Computed values

indium gallium oxide (amorphous, 1 In per 1 Ga), O atom (neighbours Ga at 1.87 Å (which has 4 O), In at 2.15 Å (6 O), In at 2.19 Å (6 O); 3.26 Å from the defect) at an O vacancy (charge +2; the missing O was bonded to 1 In and 2 Ga; nearest metals Ga at 1.8 Å, In at 2.3 Å, Ga at 2.7 Å, Ga at 2.8 Å and In at 3.2 Å), 1 eV broadening, energies calibrated against the measured ZnO peak by r2SCAN with half a core hole (remark: such values missed their lab check; a learned potential made the glass; includes a lasting rearrangement of the glass) -> onset of the O K-edge absorption (where the cross-section reaches 0.25 Mb) 531.34 eV, centroid of the O K-edge absorption (over 528 to 548 eV) 538.76 eV, peak energy of the O K-edge absorption (1st of 3 peaks) 533.6 eV, peak energy of the O K-edge absorption (2nd of 3 peaks) 538.7 eV, peak energy of the O K-edge absorption (3rd of 3 peaks) 547.1 eV
AlN in the flat-layer P6_3/mmc-type hexagonal structure (planarity imposed), 33.3% of cation sites occupied by Nd, σ = 0, single SQS configuration, Al₃₂Nd₁₆N₄₈ by HSE06 on r2SCAN+rVV10 geometries (remark: this method missed its lab check; 4f levels left out) -> calculated band gap (counting any defect levels) 2.20 eV
wurtzite GaN (space group P6₃mc, #186), vacancy–H defect pair (Va_N–Hᵢ), charge 0, Cs symmetry, atom: the defect's H, with 2 Ga as neighbours by r2SCAN -> bond angle Ga-H-Ga 172 degrees
adsorbate-free Co(0001), C atom (in CH3; bonded to 3 H, and to 3 Co of the surface) of reacted AlMe2Cl (split into CH3Al (on Co), CH3 (on Co) and Cl (on Co)), adsorbed at a surface density of 1.19 × 10¹⁴ per cm² by r2SCAN+rVV10 (remark: other products may be lower) -> bond length C-H 1.11 Å, bond length C-Co (to the surface) 2.16 Å, height above the adsorbate-free surface's top heavy atom 1.7 Å
4H-SiC, As–vacancy defect pair (As_Si–Va_C), on the C h site and the Si h site, net spin polarization 0 μB in the +1 charge state and 1 μB in the 0 charge state by DD-r2SCAN -> transition level above valence band (+1/0) 2.14 eV, transition level below conduction band (+1/0) 1.36 eV
the reaction CH3NH* → CH3N* + H* on Ni/Si-terminated NiSi(111) by rev-vdW-DF2 -> N-H distance in the transition state (breaking bond) 1.47 Å, magnitude of the transition state's imaginary frequency (rigid slab) 1405 cm-1, net Bader charge on the adsorbate in the transition state -1.28 e, zero-point correction to the forward barrier -0.16 eV
amorphous Si3N4 with 4.3 NH2 and 4.3 NH per nm², MoO2Cl2 adsorbed on a full inhibitor layer of CF3C2H4SH (bound by CF3C2H4SH + NH2* → C3H4SF3* + NH3; 3.4 per nm²), less one molecule per cell,, 1.16 nm² cell, gas at 10 Pa by transition-state theory on rev-vdW-DF2//r2SCAN+rVV10 (remark: not checked against measurements; one patch of a glass that a learned potential made; the reference layer relaxed to a lower form; the slab has a lower form; with estimated vibrations) -> log10 of the equilibrium fractional coverage by the intact molecule, ignoring reactions (400 °C) -8.9
InGaZnO₄ (amorphous), O atom (bonded to 1 In, 1 Ga and 1 Zn; 2.88 Å from the defect) at interstitial H (charge -1; as H on metal; nearest metals Ga at 1.6 Å, Zn at 1.8 Å, Ga at 2.9 Å, In at 3.0 Å and Ga at 3.2 Å) by r2SCAN (remark: not checked against measurements; a learned potential made the glass; usually not the lowest form at this charge; without the cell's charged background, about 0.2 eV higher per unit of positive charge; with the core hole its sign may differ) -> initial-state O 1s binding-energy shift (relative to its element's mean in the defect-free film) -0.14 eV, initial-state O 1s binding-energy shift (relative to the same atom without the defect) 0.06 eV
first intermediate in the aqueous cleavage of the In-O bond of In(OH)2(H2O)-OZn(OH)(H2O)2 (a cluster model of an oxide of In, Ga, Zn or Sn, such as IGZO or ITO) by H3PO4, 3 further explicit waters, etchant at 1 mol/L, a path on which the metal first binds the new group; at this point: with the bond whole and a new group other than water on the metal by ωB97M-V/SMD//B3LYP-D4 -> In-O Wiberg bond order (bond to the leaving group) 0.46, intrinsic atomic orbital charge on the central In 1.60 e, intrinsic atomic orbital charge on the leaving O -1.01 e
clean platinum (111) surface, reaction BuPO3H2 → C4H10O3P* + H* (by C-H scission; BuPO3H2 = butylphosphonic acid), 1.07 nm² slab cell, gas phase at 10 Pa by transition-state theory on optB88-vdW//r2SCAN+rVV10 (remark: r2SCAN+rVV10 missed its lab check on sticking probabilities; its electronic state is in doubt; with estimated vibrations) -> log10 of the rate constant of the reaction from the adsorbed state in s⁻¹ (250 °C) 2.9
clean TiN(100), reaction MoCl5 → MoCl4* + Cl* (dissociative adsorption), lateral cell area of 1.16 nm² by r2SCAN+rVV10 (remark: not checked against measurements; its electronic state is in doubt) -> adsorption energy before reaction (negative if bound) -6.57 eV
a-SiO₂ (4.1 OH/nm²), reaction O-[C3H9Si]* + SiH2(NEt2)2 → O-SiH2(NEt2)* + [C3H9Si]NEt2 (SiH2(NEt2)2 = bis(diethylamino)silane) at a full inhibitor layer of (dimethylamino)trimethylsilane (bound by SiMe3(NMe2) + H* → SiC3H9* + C2H7N; 2.8 per nm²), less one molecule per cell,, 1.45 nm² slab cell, gas phase at 10 Pa by transition-state theory on r2SCAN+rVV10 (remark: not checked against measurements; from a constrained structure, not a true saddle; one patch of a glass that a learned potential made; the slab has a lower form; with estimated vibrations) -> log10 of the prefactor of the reaction from the adsorbed state in s⁻¹ (250 °C) 11.2, log10 of the rate constant of the reaction from the adsorbed state in s⁻¹ (250 °C) -9.3
amorphous In-Ga-Zn oxide (In:Ga:Zn = 1:2:1), Ga atom (bonded to 4 O; 2.74 Å from the defect) at an O vacancy (charge +2; the missing O was bonded to 1 In, 1 Ga and 1 Zn; nearest metals Zn at 2.1 Å, Ga at 2.7 Å, In at 2.9 Å, Zn at 3.4 Å and Ga at 3.5 Å) by LAK on r2SCAN geometries (remark: such values missed their lab check; a learned potential made the glass; includes a lasting rearrangement of the glass) -> quadrupole coupling C_Q of ⁷¹Ga 26.8 MHz
adlayer of TiCp on Al-terminated γ-TiAl(110), lateral cell area: 1.37 nm² by r2SCAN+rVV10//rev-vdW-DF2 (remark: not checked against measurements; the energy of spin polarization is rev-vdW-DF2's; the program warned about an electronic state; the slab's lower magnetic state isn't used) -> mean formation energy per adsorbate (1.5 per nm², against Ti(s), CH4(g) and H2(g)) 4.33 eV
the first intermediate in the aqueous cleavage of the Si-Si bond of Si(OH)-Si at a corner of a ten-atom cage cut from silicon and capped with H, as on a (111) face (a cluster model of silicon) by HF2⁻, 3 further explicit waters, etchant at 1 mol/L, associative path; at this point: adduct by ωB97M-V/SMD//B3LYP-D4 -> Si-Si Wiberg bond order (bond to the leaving group) 0.75, intrinsic atomic orbital charge on the central Si 0.81 e, intrinsic atomic orbital charge on the leaving Si 0.03 e, Si-F Wiberg bond order (new bond) 0.35
Σ7 (321)[-111] symmetric tilt grain boundary in fluorite NiSi2 by RPBE (remark: not checked against measurements) -> grain boundary energy 0.845 J/m²
a-InGaZnO (In:Ga:Zn = 3:1:2), metal with a share of the trapped electrons at interstitial H (charge -1; with two electrons trapped on metals) by r2SCAN (remark: such values missed their lab check, which had only other elements; a learned potential made the glass; most sites may ionize in a larger cell; some sites aren't minima in HSE06; some sites include a lasting rearrangement of the glass; most sites are probably less stable than at charge +1) -> size of the quadrupole coupling C_Q of ¹¹⁵In (mean over the 6 sites where it's bonded to 5 O) 156 MHz
the reaction BHCl2* → BHCl* + Cl* on W(110) by harmonic transition-state theory on optB88-vdW//rev-vdW-DF2 (remark: the same calculation in rev-vdW-DF2 missed its lab check on barriers) -> log10 of the forward rate constant in s⁻¹ (200 °C) 12.2, log10 of the forward rate constant in s⁻¹ (300 °C) 12.4, log10 of the forward rate constant in s⁻¹ (400 °C) 12.5, log10 of the backward rate constant in s⁻¹ (300 °C, per site at unit coverages) 3.9, log10 of the reaction probability per collision from the gas (300 °C) 0.0
[Au(C₂H₃N₃)(OH)(H₂O)₂]²⁺ dissolved in water, square planar, singlet, ligand bound by 1 ring N, protonated at ring N; ligand, in any protonation state: 1,2,4-triazole by B3LYP-D4/C-PCM with no outer waters -> bond length from Au to the ligand's ring N 1.986 Å, bond length from Au to hydroxide 1.947 Å, shortest bond length from Au to water 2.048 Å, longest bond length from Au to water 2.075 Å
one Pd atom on free-standing monolayer 1H-WSe2 with one W vacancy by rev-vdW-DF2 on r2SCAN+rVV10 geometries (remark: not checked against measurements; leaving the opening costs more) -> barrier to pass through the sheet from where it lands (from above) 0.04 eV, barrier to pass through the sheet from where it lands (from below) 0.05 eV
LaNi9Si2 (space group I41/amd) by r2SCAN -> lattice constant a 9.772 Å, lattice constant c 6.185 Å
HfO₂ (space group Pca2₁, #29), W interstitial by DD-RSH-CAM (remark: a lower state may be missing; a further charge may be stable; this method missed its lab check) -> highest stable charge 6 e, lowest stable charge 0.00 e
free pair of neutral nitrogen and nickel atoms, lowest state found, impact parameter b = 0, vs. Ecm by scalar-relativistic MP2 (remark: not checked against measurements) -> distance of closest approach (at 10 eV) 1.076 Å, distance of closest approach (at 30 eV) 0.913 Å, distance of closest approach (at 100 eV) 0.708 Å, distance of closest approach (at 300 eV) 0.538 Å, distance of closest approach (at 1000 eV) 0.3647 Å, distance of closest approach (at 3000 eV) 0.2261 Å
H abstraction from adsorbed BH₂OC(CF₃)(CHC(CF₃)(O)), giving BHOC(CF₃)(CHC(CF₃)(O))* + H*, on Ir(211) by harmonic transition-state theory on rev-vdW-DF2 (remark: this method missed its lab check on barriers; a bond is so stretched that an adsorbate may be little more than its pieces; the barrier may be far too high, as the path may not begin at the reactant's lowest pose) -> log10 of the forward rate constant in s⁻¹ (200 °C) 8.5, log10 of the forward rate constant in s⁻¹ (300 °C) 9.2, log10 of the forward rate constant in s⁻¹ (400 °C) 9.7
the reaction MoO2Br2* → MoO2Br* + Br* on Mo(110) precovered with 7.1 NH per nm², 1.12 nm² cell by harmonic transition-state theory on optB88-vdW//rev-vdW-DF2 (remark: the same calculation in rev-vdW-DF2 missed its lab check on clean surfaces' barriers; the layer has a lower arrangement that the search missed; the layer rearranges into a higher form than its reference, and a lower one may exist; the search may have missed a lower arrangement of the layer; may be too fast, as any rise to the separated fragments isn't counted) -> log10 of the reaction probability per collision from the gas (300 °C, if the layer doesn't block it) 0.0
gaseous Rh(CO)(NO)⁺, doublet, cation of: carbonyl(nitrosyl)rhodium by B2GP-PLYP-D3(BJ)//ωB97X-D3(BJ) (remark: spin-contaminated) -> electronic energy of the quartet relative to the doublet 0.34 eV
pristine (001) facet of C54-type TiSi₂, surface Ti atom (bonded to 5 Si, and to Cl of the adsorbate; 0.1 Å above the adsorbate-free surface's top heavy atom) beside adsorbed atomic Cl, adsorbed at a surface density of 0.64 × 10¹⁴ per cm² by r2SCAN on r2SCAN+rVV10 geometries (remark: the thin slab distorts; the surface is metastable, as it has a lower form; includes a rearrangement of the slab; a bond of the surface opens) -> Bader charge of Ti (ground state) 1.28 e, Bader charge of Ti (with the core hole, counting its charge) 0.86 e
[NiF₂(H₂O)₄]⁺/⁰ couple in water by ωB97M-V/SMD//B3LYP-D4 with no outer waters and a literature proton hydration energy (remark: this method missed its lab check; the method's mean absolute error on like measurements is 0.49 V) -> standard reduction potential vs SHE 2.55 V
the product complex of the gas-phase silylation MoBr4 + Si2H6 → Mo(SiH3)Br3 + SiH3Br, triplet by ωB97X-D3(BJ) -> Si-Br distance (bond that the reaction forms) 2.24 Å, Si-Br Mayer bond order (bond that the reaction forms) 1.01
interstitial molecular O₂ in amorphous indium zinc oxide (In:Zn = 1:2), at a site beside a void where it rests at charge 0 as a triplet O2 molecule, with O bonded to Zn at 2.17 Å, Zn at 2.43 Å, and O bonded to no metal, Fermi level at the conduction band minimum, against O2 gas by HISS (remark: a learned potential made the glass; not checked against measurements, and a related check on crystals missed; without dispersion; one site in one model) -> formation energy (charge 0) 1.23 eV, formation energy (charge -1) -0.27 eV, formation energy (charge -2) -0.81 eV
gas-phase dissociative ionization e⁻ + nPrOH → nPr⁺ (rearranged) + OH + 2 e⁻, parent molecule: 1-propanol by r2SCAN-D4//ωB97X-D3(BJ) -> thermochemical threshold energy at 0 K 10.94 eV
one O atom replacing one Al atom 5.8 Å under the Al-terminated (100) face of RuAl, O moves off-site on relaxation by RPBE on rescaled rev-vdW-DF2 geometries (remark: the same calculation in rev-vdW-DF2 missed its lab check on pure metals) -> substitution energy (O taken from gaseous H2O minus H2, Al returned to solid Al) 5.17 eV